Simulation summary

trigonal ordered CdSe0.625Te0.375 (P3m1) ((0001) plane strained biaxially by -1%) was studied in Stillinger-Weber (force field), where its strain energy equals 1.823 meV atom⁻¹ and its mean in-plane stress σ_∥ (positive = tensile) equals -0.971 GPa.
W3MoS4Se4 (Pmm2) (+1% biaxial strain in the (010) plane) was studied in GFN1-xTB (tight binding), where its strain energy equals 2.285 meV atom⁻¹ and its mean in-plane stress σ_∥ (positive = tensile) equals 2.003 GPa.
trigonal K4SbTaO6 (P3) (-4.5% strain applied along the [0001] axis) was studied in SevenNet-l3i5+D3(BJ) (machine-learned potential), where its strain energy equals 14.56 meV atom⁻¹ and its uniaxial stress (tension positive) equals -6.427 GPa.
Within PET-MAD-S 1.6 (machine-learned potential), O3-NaCoO2 (R-3m) (-4.5% uniaxial strain along [0001], other dimensions held) is found to have a strain energy of 14.89 meV atom⁻¹ and a uniaxial stress (tension positive) of -11.85 GPa.
Within PET-OMAD-S+D3(BJ) (machine-learned potential), hexagonal ZrSiC2 (P6_3mc) ((0001) plane strained biaxially by +1.2%) is found to have a strain energy of 3.519 meV atom⁻¹ and a mean in-plane stress σ_∥ (positive = tensile) of 3.528 GPa.
monoclinic ZnHgPb6Se8 (P2/m) ((001) plane strained biaxially by +2.4%) was studied in MACE-MPA-0 (machine-learned potential), where its strain energy equals 4.171 meV atom⁻¹ and its mean in-plane stress σ_∥ (positive = tensile) equals 0.910 GPa.
cobalt blue (CoAl2O4) ((001) plane strained biaxially by +2.4%) was studied in rigid-ion Morse (force field), where its strain energy equals 6.658 meV atom⁻¹ and its mean in-plane stress σ_∥ (positive = tensile) equals 4.596 GPa.
Within r2SCAN, wurtzite GaN (P63mc) (+2.4% biaxial strain in the (0001) plane) is found to have a strain energy of 17.09 meV atom⁻¹ and a mean in-plane stress σ_∥ (positive = tensile) of 9.634 GPa.
monoclinic InTlN2 (Cm) ([001], [010] shear strain component = +1.5%) was studied in PBEsol, where its strain energy equals 0.471 meV atom⁻¹ and its tangential stress equals 0.666 GPa.
cubic calcium hexaboride (Pm-3m) ((110) plane strained biaxially by +0.8%) was studied in HSE06 (remark: doubtful: it includes the strain energy of another functional's geometry), where its strain energy equals 1.603 meV atom⁻¹.
trigonal Zn2Cd2S3Se (P3m1) (+2.4% strain applied along the [1-100] axis) was studied in PET-OMat-S (machine-learned potential), where its strain energy equals 2.466 meV atom⁻¹ and its uniaxial stress (tension positive) equals 1.357 GPa.
cubic perovskite strontium titanium oxide (+4.5% biaxial (001) strain at constant perpendicular cell length) was studied in PET-OMAD-S (machine-learned potential), where its strain energy equals 55.39 meV atom⁻¹ and its mean in-plane stress σ_∥ (positive = tensile) equals 15.02 GPa.
rhombohedral ordered Cd0.5Zn0.5S (R3m) ((0001) plane strained biaxially by -3%) was studied in PBE, where its strain energy equals 15.11 meV atom⁻¹ and its mean in-plane stress σ_∥ (positive = tensile) equals -3.489 GPa.
Within EAM (force field), orthorhombic NiFe5 (Cmmm) ([100], [010] shear strain component = +2.25%) is found to have a strain energy of 0.375 meV atom⁻¹ and a tangential stress of 0.474 GPa.
Within EAM (force field), hexagonal Cu5Ni4Co (P-6m2) ((0001) plane strained biaxially by +1.5%) is found to have a strain energy of 4.929 meV atom⁻¹ and a mean in-plane stress σ_∥ (positive = tensile) of 4.377 GPa.
Within r2SCAN, rhombohedral Al4GaPAs4 (R3m) ((0001) plane strained biaxially by -1%) is found to have a strain energy of 2.503 meV atom⁻¹ and a mean in-plane stress σ_∥ (positive = tensile) of -1.840 GPa.
orthorhombic ordered PdGe0.5Si0.5 (Pmn2_1) (+1.5% strain applied along the [001] axis) was studied in SevenNet-0 (machine-learned potential), where its strain energy equals 0.702 meV atom⁻¹ and its uniaxial stress (tension positive) equals 0.966 GPa.
Within PET-OMAD-S (machine-learned potential), B2 YRh (Pm-3m) (-0.75% uniaxial strain along [001]) is found to have a strain energy of 0.240 meV atom⁻¹ and a uniaxial stress (tension positive) of -0.516 GPa.
Within SevenNet-l3i5 (machine-learned potential), orthorhombic NbTiSi4 (F222) (ε = +1.5% along [001], all other strain components zero) is found to have a strain energy of 3.729 meV atom⁻¹ and a uniaxial stress (tension positive) of 5.372 GPa.
Within r2SCAN, orthorhombic Ta2HfV2C5 (Immm) ((010) plane strained biaxially by -0.8%) is found to have a strain energy of 3.118 meV atom⁻¹ and a mean in-plane stress σ_∥ (positive = tensile) of -6.076 GPa.
Within PET-OMAD-S (machine-learned potential), YSc2Al3N6 (C2/m) (+2% biaxial strain in the (001) plane) is found to have a strain energy of 11.38 meV atom⁻¹ and a mean in-plane stress σ_∥ (positive = tensile) of 8.532 GPa.
cubic InPr3N (Pm-3m) ((001) plane strained biaxially by +1.6%) was studied in PET-OMat-S (machine-learned potential), where its strain energy equals 6.208 meV atom⁻¹ and its mean in-plane stress σ_∥ (positive = tensile) equals 2.300 GPa.
Within r2SCAN, an isolated sheet of B2PN (strained -3% along both in-plane axes) is found to have a strain energy of 52.76 meV atom⁻¹ and an average in-plane stress (tensile positive) of -8.624 N/m.
Within MACE-MPA-0 (machine-learned potential), trigonal ordered In0.25Ga0.75N (P3m1) (-2.4% strain applied along the [0001] axis) is found to have a strain energy of 6.585 meV atom⁻¹ and a uniaxial stress (tension positive) of -6.826 GPa.
Within MACE-MPA-0 (machine-learned potential), tetragonal In2CuTe4 (I-4) ((100) plane strained biaxially by +1%) is found to have a strain energy of 0.530 meV atom⁻¹ and a mean in-plane stress σ_∥ (positive = tensile) of 0.249 GPa.
An isolated sheet of Ga5AlSe6 (strained -1.5% along both in-plane axes) was studied in PBE, where its strain energy equals 4.460 meV atom⁻¹ and its average in-plane stress (tensile positive) equals -1.400 N/m.
rutile-type zirconium oxide ((001) plane strained biaxially by +1.2%) was studied in rigid-ion Morse (force field), where its strain energy equals 5.027 meV atom⁻¹ and its mean in-plane stress σ_∥ (positive = tensile) equals 5.181 GPa.
tetragonal V2Sc2GeSi (P4mm) (+2% strain applied along the [100] axis) was studied in PET-OMat-S (machine-learned potential), where its strain energy equals -0.177 meV atom⁻¹ and its uniaxial stress (tension positive) equals -0.106 GPa.
Within GFN1-xTB (tight binding), tetragonal ordered Ge0.5Si2.5N4 (I-4) ((100) plane strained biaxially by +2.25%) is found to have a strain energy of 9.296 meV atom⁻¹ and a mean in-plane stress σ_∥ (positive = tensile) of 6.167 GPa.
Within PET-OMat-S (machine-learned potential), rhombohedral ordered AlAs0.2Sb0.8 (R3m) (+2% biaxial (0001) strain at constant perpendicular cell length) is found to have a strain energy of 8.658 meV atom⁻¹ and a mean in-plane stress σ_∥ (positive = tensile) of 2.303 GPa.
Within GFN1-xTB (tight binding), cadmium gallate spinel (+1% strain applied along the [110] axis) is found to have a strain energy of 0.291 meV atom⁻¹ and a uniaxial stress (tension positive) of 0.741 GPa.
HfTiSSe3 (P3m1) (+0.75% uniaxial strain along [11-20]) was studied in PBE+D3(BJ), where its strain energy equals 0.383 meV atom⁻¹ and its uniaxial stress (tension positive) equals 0.845 GPa.